Li₂TiF₆ (P3̄1m) by PBEsol => a-axis lattice constant 4.886 angstrom, unit-cell parameter c 4.432 angstrom; vs measured: a = 4.88, c = 4.55 Å (Li2ZrF6 type, high-pressure phase)
MoPtPdNi (P4mm), (110) facet, film 3.8 angstroms in thickness by r²SCAN => mean NN distance 2.472 angstrom, slab thickness d between the centres of the outermost atoms 2.001 angstrom, minimum interatomic distance 2.396 angstrom
Sc₄PtCu₂Al (R3̄m), (112̄0) facet, film 6.9 angstroms in thickness by HSE06 => E_vac − E_F 3.70 eV
Fr₂Na₃Br₅ (C2/m), (010) facet, film 7.0 angstroms in thickness by rMS-RPBEl => IP 5.54 eV